First-principles data

1. CaSnO3 [R-3], Co substituting for Sn, 1 in 8: PBEsol (remark: doubtful) ΔE_sub 3.38 eV
2. HfWSi (hafnium tungsten silicide) [Pnma, No. 62], point defect Co_Si, site fraction 1/8: r2SCAN+rVV10 (remark: doubtful: it includes the strain energy of another functional's geometry) ΔE_sub 2.09 eV
3. Hg2Zn3S4Se [Cm, No. 8], point defect P_S (site 3 of 4), site fraction 1/20: r2SCAN ΔE_sub 1.97 eV
4. intermetallic Au2Ag [Fddd, No. 70], point defect Cd_Ag, site fraction 1/8: PET-OMat-S (machine-learned potential) ΔE_sub -0.33 eV
5. SrCaZnPAs [Cmc21], Cd substituting for Zn, 1 in 6: optB88-vdW (remark: doubtful: it includes the strain energy of another functional's geometry) ΔE_sub 0.32 eV
6. YScCu2O2Se2 [P4mm, No. 99], point defect La_Y, site fraction 1/4: PET-OMat-S (machine-learned potential) ΔE_sub 0.04 eV
7. SnSb2Te4 [R-3m], Hf substituting for Sn, 1 in 4: r2SCAN (remark: doubtful: it includes the strain energy of another functional's geometry) ΔE_sub -0.33 eV
8. MgAg2TeSe4 [Imma], In substituting for Mg, 1 in 4: OFR2 (remark: doubtful: it includes the strain energy of another functional's geometry) ΔE_sub 0.95 eV
9. LTO lanthanum copper oxide, point defect Cd_La, site fraction 1/8: HSE06 ΔE_sub 6.81 eV
10. Cd4SiSe6 [Cc, No. 9], point defect Al_Si, site fraction 1/4: r2SCAN ΔE_sub 0.28 eV
11. ZnTiSiO5 [Cc, No. 9], point defect Sb_Si, site fraction 1/4: r2SCAN ΔE_sub 6.72 eV
12. intermetallic WAl12 [Im-3, No. 204], point defect Pb_W, site fraction 1/4: SevenNet-0 (machine-learned potential) ΔE_sub 3.88 eV